Crystal, Symmetry, Method, Remark, Result
BaAu2SnSeS3, P1, HSE06, -, ρ_calc 6.101 g/cc; mean distance to the closest neighbouring atom 2.467 angstrom; length of lattice vector a 6.655 angstrom; b 6.687 angstrom; cell length c 6.615 angstrom; average distance from S to its 2 nearest neighbors 2.373 angstrom
MnNiSe3, R-3, PBEsol, not the ground state, ρ_calc 6.853 g/cc; mean distance to the closest neighbouring atom 2.392 angstrom; length of lattice vector a 6.159 angstrom; cell length c 15.52 angstrom; average distance from Ni to its 6 nearest neighbors 2.429 angstrom; average distance from Mn to its 6 nearest neighbors 2.418 angstrom
Y4Sc3GaC4O4, Pm, r2SCAN, -, ρ_calc 4.636 g/cc; mean distance to the closest neighbouring atom 2.177 angstrom; length of lattice vector a 6.095 angstrom; b 3.532 angstrom; cell length c 11.38 angstrom; conventional-cell β 100.5 °
BaSrCa4P4, C2/m, r2SCAN, -, ρ_calc 2.828 g/cc; mean distance to the closest neighbouring atom 2.945 angstrom; length of lattice vector a 17.41 angstrom; b 4.742 angstrom; cell length c 8.208 angstrom; conventional-cell β 118.1 °
Fr3K2AgSbP, R3m, r2SCAN, -, ρ_calc 5.230 g/cc; mean distance to the closest neighbouring atom 3.223 angstrom; length of lattice vector a 6.224 angstrom; cell length c 28.62 angstrom; average distance between each Sb atom and its closest neighbour 2.763 angstrom; average distance between each P atom and its closest neighbour 2.413 angstrom
Ta4NbW5, Cmmm, r2SCAN, -, ρ_calc 17.18 g/cc; mean distance to the closest neighbouring atom 2.775 angstrom; length of lattice vector a 4.550 angstrom; b 16.22 angstrom; cell length c 4.547 angstrom; average distance from W to its 8 nearest neighbors 2.780 angstrom
W2AlInO8, Cm, HSE06, -, ρ_calc 8.131 g/cc; mean distance to the closest neighbouring atom 1.933 angstrom; length of lattice vector a 9.313 angstrom; b 5.930 angstrom; cell length c 4.723 angstrom; conventional-cell β 93.25 °
YbLu3O4Cl4, Pm, rev-vdW-DF2, -, ρ_calc 6.853 g/cc; mean distance to the closest neighbouring atom 2.387 angstrom; length of lattice vector a 6.413 angstrom; b 3.702 angstrom; cell length c 9.470 angstrom; conventional-cell β 103.1 °
TiCu2Ag6, Immm, r2SCAN, -, ρ_calc 9.432 g/cc; mean distance to the closest neighbouring atom 2.792 angstrom; length of lattice vector a 3.959 angstrom; b 8.510 angstrom; cell length c 8.594 angstrom; average distance from Cu to its 12 nearest neighbors 2.820 angstrom
Sc16SeS, P-62m, r2SCAN, -, ρ_calc 3.313 g/cc; mean distance to the closest neighbouring atom 2.928 angstrom; length of lattice vector a 8.274 angstrom; cell length c 7.019 angstrom; average distance from Se to its 6 nearest neighbors 2.778 angstrom; average distance from S to its 6 nearest neighbors 2.730 angstrom
PtCo3Al4, Im-3m, r2SCAN, -, ρ_calc 8.108 g/cc; mean distance to the closest neighbouring atom 2.518 angstrom; length of lattice vector a 5.814 angstrom; average distance from Co to its 8 nearest neighbors 2.518 angstrom
Rb4I3BrF4, Amm2, HSE06, -, ρ_calc 3.975 g/cc; mean distance to the closest neighbouring atom 2.634 angstrom; length of lattice vector a 5.923 angstrom; b 5.908 angstrom; cell length c 20.97 angstrom; average distance from I to its 2 nearest neighbors 2.599 angstrom
Ba3OsRu2Rh3P6, F222, r2SCAN, -, ρ_calc 7.194 g/cc; mean distance to the closest neighbouring atom 2.543 angstrom; length of lattice vector a 5.633 angstrom; b 12.60 angstrom; cell length c 16.90 angstrom; average distance from Ru to its 4 nearest neighbors 2.330 angstrom
Al3GaB8, Fmmm, r2SCAN, -, ρ_calc 3.787 g/cc; mean distance to the closest neighbouring atom 1.951 angstrom; average distance from Al to its 12 nearest neighbors 2.396 angstrom; average distance from Ga to its 12 nearest neighbors 2.408 angstrom
FeTaNbO6, Cm, HSE06, -, ρ_calc 6.312 g/cc; mean distance to the closest neighbouring atom 1.870 angstrom; length of lattice vector a 9.833 angstrom; b 3.773 angstrom; cell length c 6.647 angstrom; conventional-cell β 114.7 °
Ba2V2Ni2AsP3, C2, r2SCAN, -, ρ_calc 5.516 g/cc; mean distance to the closest neighbouring atom 2.531 angstrom; length of lattice vector a 5.562 angstrom; b 12.88 angstrom; cell length c 5.563 angstrom; conventional-cell β 90.03 °